crystal  space group  theory  result
Ag1 Au1 Hf2  Pmma  r2SCAN  resistivity times mean free path along worst axis 25.5 ×10⁻¹⁶ Ω m²
Al1 B8 Hf3  P6/mmm  r2SCAN  resistivity times mean free path along worst axis 31.4 ×10⁻¹⁶ Ω m²
As3 Ca2 Rh4 Ti1  P-4m2  r2SCAN  resistivity times mean free path along worst axis 39.2 ×10⁻¹⁶ Ω m²
SrRhAl4  Pmma  r2SCAN  resistivity times mean free path along worst axis 29.9 ×10⁻¹⁶ Ω m²
CrRh2O6  P-31m  r2SCAN  resistivity times mean free path along worst axis 38.1 ×10⁻¹⁶ Ω m²; spin polarisation of current 100 %
Y3Zn2Al  P4/mmm  r2SCAN  resistivity times mean free path along worst axis 21.6 ×10⁻¹⁶ Ω m²
Co6 Si4 Y1  P-6m2  r2SCAN  resistivity times mean free path along worst axis 27.3 ×10⁻¹⁶ Ω m²
Al3 Ce2 Ge4  Cmce  r2SCAN  resistivity times mean free path along worst axis 55.4 ×10⁻¹⁶ Ω m²; spin polarisation of current -24 %